Al3GaB4N4As4 (P-6m2) by PBE+D3(BJ) => ΔEf -0.1 eV/atom